First-principles data

Compound	Space group	Theory	Computed bandgap [eV]
ordered GaAs₀.₄Sb₀.₆	I4̄m2, #119	HSE06	0.77